Calculated properties

crystal & case & method & remark & result \\
\hline
short-circuited Ta(111)/wurtzite AlN(0001)/Ta(111) capacitor & 8 cation layers thick, bcc Ta strained to match the film, abrupt interfaces, single domain & r²SCAN+rVV10 & the same calculation in HSE06 missed its lab check; an electrode reconstructed & electron barrier Φ$_e$ at the interface with negative bound polarization charge 2.52 eV; Schottky barrier for electrons Φ$_{Bn}$ (P toward the contact) 2.61 eV; depth of the valence-band maximum below the electrode Fermi level (P away from the interface) 2.41 eV; hole injection barrier at the electrode to which the polarization points 2.32 eV \\
amorphous SiO2 with 4.1 OH per nm² & tetrakis(dimethylamido)hafnium adsorbed on a full inhibitor layer of butyl(dimethylamino)dimethylsilane (bound by SiMe2(nBu)(NMe2) + H* → SiC6H15* + C2H7N; 2.1 per nm²), 1.45 nm² cell & optB88-vdW//r²SCAN+rVV10 & not checked against measurements; one patch of a glass that a learned potential made; the slab has a lower form & molecular E$_{ads}$, negative for exothermic adsorption -1.17 eV \\
ionization of [V(H$_2$O)$_6$]²⁺ in water to H⁺ and the conjugate base [V(OH)(H$_2$O)$_5$]⁺ & - & ωB97M-V/C-PCM//B3LYP-D4 with no outer waters and a literature proton hydration energy & the same calculation in ωB97M-V/SMD missed its lab check & acidity constant pK_a at 25 °C 9.9 \\
aqueous [Mo(OH)(H2O)5]²⁺ & octahedral, quartet & B3LYP-D4/C-PCM with no outer waters & - & maximum harmonic vibrational wavenumber 3804 cm^-1 \\
AlMe2Cl adsorbed on hydroxylated α-Al2O3(0001), with 5.1 terminal OH and 5.1 bridging OH per nm² & undissociated, 0.73 molecules/nm² & r²SCAN+rVV10 & - & energy cost of deforming the surface to its adsorbed geometry 0.54 eV; deformation energy of the adsorbate 0.44 eV; interaction energy of adsorbate and substrate frozen in their adsorbed geometries -2.87 eV; non-local dispersion part of the adsorption energy -0.34 eV \\
m-zirconium(IV) oxide & Cr at the Zr position, charge-state-specific ground-state geometry & r²SCAN & not checked against measurements & relaxation volume ΔV$_{rel}$ of the 0 charge state -3.6 Å³ \\
P_Al point defect in the uppermost plane of the Al-terminated (110) facet of γ-TiAl & Miller indices refer to the four-atom cell & r²SCAN+rVV10 on rescaled rev-vdW-DF2 geometries & the same calculation in rev-vdW-DF2 missed its lab check on pure metals; the slab may have a lower magnetic state & reaction energy of P-for-Al substitution by PH$_3$ gas, with 3/2 H$_2$(g) and solid Al as by-products -1.47 eV; E$_{seg}$ (vs. equivalent site 5.5 Å deep, negative when this site is preferred) -0.83 eV \\
amorphous Si3N4 with 4.3 NH2 and 4.3 NH per nm² & methoxo(methyl)bis(methylcyclopentadienyl)hafnium adsorbed on a full inhibitor layer of acetic acid (bound by AcOH + NH2* → C2H3O2* + NH3; 4.3 per nm²), 1.16 nm² cell & ωB97M-V//r²SCAN+rVV10 & not checked against measurements; one patch of a glass that a learned potential made; the slab has a lower form & molecular E$_{ads}$, negative for exothermic adsorption -0.99 eV \\
clean platinum (111) surface & reaction Mo(MeCp)(CO)2(NO) → Mo(MeCp)(CO)2* + NO* (Mo(MeCp)(CO)2(NO) = dicarbonyl(methylcyclopentadienyl)(nitrosyl)molybdenum), 1.07 nm² supercell & RPBE//r²SCAN+rVV10 & r2SCAN+rVV10 missed its lab check on barriers; its electronic state is in doubt & E$_a$ from the adsorbed state 0.17 eV; apparent barrier (transition state vs. separated reactants) -0.39 eV \\
gaseous zirconium tetrachloride (ZrCl4) & Zr atom (bonded to 4 Cl), isolated molecule & r²SCAN+rVV10 & - & d_Zr-Cl 2.32 Å \\
Si(001)-2×1 with all other surface sites capped by H & band of the scissor of SiH2 bonded to two Si (one mode per cell) at the reacting site before the step Cl* + H* → HCl(g) (with one atom from each of two neighbouring top atoms that aren't dimerised (SiH-Cl and SiH-H); each site atom also has an outer H), cell area 2.4 nm² & r²SCAN+rVV10 & - & harmonic frequency 905 cm^-1; vibrational wavenumber in the harmonic approximation with hydrogen exchanged for deuterium 653 cm^-1 \\
an isolated pair of neutral S and Sb atoms & lowest electronic state found, relative to the separate atoms & scalar-relativistic PBE0 & not checked against measurements & E$_{int}$ at R = 2 Å -2.844 eV; E$_{int}$ at R = 2.2 Å -3.519 eV \\